Computed values

According to HSEsol, a (100)-oriented surface of Se1 Sr3 Te2 (Immm) (d_slab = 9.1 Å) has an electron affinity of 2.2 eV.

At the DFT-LDA level, a (010)-oriented surface of Br2 Ca1 H2 O2 Pb1 (Cm) (d_slab = 5.8 Å) shows an ionization potential (IP) of 6.7 eV.

At the PBEsol+U level, a (100)-oriented surface of melilite-type Ba2CuGe2O7 (d_slab = 4.2 Å) (remark: doubtful: it includes the strain energy of another functional's geometry) shows a surface energy of 0.8 J m-2.

According to DFT-LDA, a (100)-oriented surface of ordered Si1.5Ge0.5C (Pmn21) (d_slab = 6.2 Å) has an ionization potential (IP) of 4.9 eV.

According to HSE06 hybrid DFT, Cu substituting for Si (Cu_Si) in 1T-SiTe2 (on 1 of 9 sublattice sites) has a density of states within about 0.4 eV of the Fermi energy of 0.321 states/eV per atom.

According to vdW-DF-cx, Au6 Bi5 In1 (R32) has a density of states within about 0.4 eV of the Fermi energy of 0.410 states/eV per atom.

According to r2SCAN meta-GGA, a (110)-oriented surface of F8 Ni1 Y2 (C2/m) (d_slab = 11.0 Å) has a magnetization M of 0.2 μB per atom.

At the r2SCAN meta-GGA level, Hf1 Pt8 (C2/m) shows a volume per atom of 16 Å³ per atom.

At the r²SCAN+SOC level, a (100)-oriented surface of Ir3 W1 (Pmmn) (d_slab = 8.7 Å) shows a density of states within about 0.2 eV of the Fermi energy of 0.706 states/eV per atom.

According to GGA-PBEsol, a (010)-oriented surface of Pb3 S5 Zn2 (C2/m) (d_slab = 8.2 Å) has an electron affinity of 3.6 eV.

At the CHGNet 0.3.0 (machine-learned potential) level, ordered Na2CaGeI0.5Cl5.5 (P1) (pair in the far arrangement) shows a defect–defect interaction energy (negative if attractive) of 0.088 eV.

At the GGA-PBEsol level, vanadium substituting for Ti in Hf2 Sc1 Ti1 Zr4 (P4/mmm) (on 1 of 4 sublattice sites) shows an energy of substitution of 0.7 eV.

At the r2SCAN meta-GGA level, As1 Cu1 N1 P1 (C2) shows a mass per unit volume of 5.220 g/cm^3, a mean nearest-neighbor separation of 1.987 Å, a mean N–neighbor distance (2 nearest neighbors) of 1.648 Å and a mean As–neighbor distance (2 nearest neighbors) of 2.283 Å.

According to GGA-PBEsol, the (10-10) surface of HfNiGe (P63mc) (14.0 Å film) has a surface energy of 2.4 J m-2.

According to HSE06 hybrid DFT, C substituting for N (C_N) (site 4 of 4) in N3 Nb2 Ta1 (P-3m1) (on 1 of 24 sublattice sites) has an energy of substitution of 1.2 eV.

At the r²SCAN+SOC level, the (110) surface of Pd8SbSe2 (C2/m) (7.7 Å film) shows a density of states within about 0.2 eV of the Fermi energy of 0.530 states/eV per atom.